{"formula": "an O vacancy with added F near the interface of Si4O5N2 on Si(001)", "case": "0.6 Å into the amorphous Si4O5N2 from interface 1", "xc": "HSE06", "remark": "one site in one model; not checked against measurements", "Eb (>0 bound) vs. interstitial F at 4.7 Å in a-Si4O5N2, EF = E_VBM(Si) [eV]": 3.23, "binding energy of F referenced to interstitial F (4.7 Å into the amorphous Si4O5N2), Fermi energy at mid-gap of Si, positive = bound [eV]": 2.22, "binding energy of F referenced to interstitial F (4.7 Å into the amorphous Si4O5N2), Fermi energy at the CBM of Si, positive = bound [eV]": 2.17}